DFT results

We ran r2SCAN with spin–orbit coupling on p-type conduction in ScIn(BO3)2 (space group R-3) and found that its Seebeck coefficient (1e+18 cm⁻³ doping, 900 K) is 819 uV/K, its Seebeck coefficient (1e+19 cm⁻³ doping, 900 K) is 620 uV/K, its Seebeck coefficient (1e+20 cm⁻³ doping, 900 K) is 422 uV/K and its Seebeck coefficient (1e+21 cm⁻³ doping, 900 K) is 228 uV/K.

We ran r2SCAN meta-GGA on BiMg2IrO8 (space group Cmmm) (absolute temperature 600 K) and found that its median mean free path (MFP) of heat-conducting phonons is 25 nm, its median group velocity of heat-carrying phonons is 3.0 km s⁻¹ and its τ_median of heat-conducting phonons is 7.0 ps.

We ran HSE06 with spin–orbit coupling on p-type conduction in ordered Mg0.4Cd0.6Se (space group I-4m2) and found that its peak relaxation-time-normalized power factor at room temperature is 5.9 ×10¹⁰ W/(m K² s), its peak relaxation-time-normalized power factor at 600 K is 17 ×10¹⁰ W/(m K² s) and its peak relaxation-time-normalized power factor at 900 K is 32 ×10¹⁰ W/(m K² s).

When the XPS Hg 4f signal of Li2HgPb5 (space group Cmcm) (reference: mercury, in space group 166) is calculated with r2SCAN meta-GGA, the binding energy below the Fermi energy is 100.21 eV, the core-electron binding energy shift (ΔCEBE) is 0.31 eV, the initial-state contribution to the binding energy shift is 0.43 eV and the screening contribution to ΔEB is -0.12 eV.

When Sr2Ta2O7 (space group Cmc21) is calculated with r2SCAN meta-GGA (remark: without LO-TO splitting), the ω_max(Γ) is 877 cm^-1.

When brownmillerite-type Sr2In2O5 is calculated with r2SCAN meta-GGA, the wavenumber of the most intense infrared band is 272 cm^-1, the IR intensity of the most intense mode is 913 km/mol, the sum of IR intensities is 5493 km/mol and the largest ωLO among the polar modes is 658 cm^-1.

We ran r2SCAN meta-GGA on Heusler Ni2TiGa (space group Fm-3m) and found that its λe-ph is 0.81, its Σλ_ν/λ for the three lowest phonon branches (ν = 1–3) is 66 %, its superconducting transition temperature is 4.8 K, its anisotropic superconducting transition temperature is 5.2 K, its Tc^McMillan is 5.2 K and its Tc (Allen-Dynes) is 5.4 K.

We ran r2SCAN with spin–orbit coupling on BaCaMgBi2 (space group Cmc21) (remark: The undoped crystal's own electrons and holes change the coefficient by 10 μV/K or more up to 10¹⁸ per cm³ at 300 K, up to 10¹⁹ at 600 K and up to 10²⁰ at 900 K, and the second set's often at heavier doping and lower temperature too. Those values, of which some even have their sign reversed, hang on the gap, and on giving electrons and holes the same relaxation time. r2SCAN usually makes a gap too narrow. HSE06 gives these bands a gap of 0.11 eV) and found that its 300 K conductivity-to-relaxation-time ratio (undoped) is 0.23 ×10¹⁸ per Ω m s, its 600 K conductivity-to-relaxation-time ratio (undoped) is 1.1 ×10¹⁸ per Ω m s and its 900 K conductivity-to-relaxation-time ratio (undoped) is 2.4 ×10¹⁸ per Ω m s.

When MgGa2SiAs4 (space group I-42m) is calculated with HSE06 with spin–orbit coupling, the thermoelectric power of the undoped crystal at 900 K with density-of-states scattering is -800 uV/K.

When Ca5Sb3F (space group I4/mcm) (absolute temperature 600 K) is calculated with r2SCAN+rVV10, the third- to second-order force ratio F3/F2 in percent at classical thermal displacements is 25, the percentage contribution of four-phonon processes to the scattering of heat-carrying phonons is 19 and the percentage of lattice thermal conductivity from wave-like tunnelling is 35.

We ran r2SCAN meta-GGA on CuAlGeS4 (space group I-4) and found that its maximum longitudinal piezoelectric coefficient e33* is 0.14 C/m2, its maximum d33 over all directions is 1.5 pC/N, its largest shear piezoelectric modulus d is 3.1 pC/N, its magnitude of the hydrostatic piezoelectric strain constant is 0.0 pC/N, its effective g33 along the optimum direction is 19.0 mV m/N and its maximum thickness-mode electromechanical coupling coefficient k_t² is 0.2 %.

We ran r2SCAN meta-GGA on K3ZrIr2O9 (space group P63/mmc) (remark: may be too low, without LO-TO splitting) and found that its highest lattice vibrational frequency is 861 cm^-1.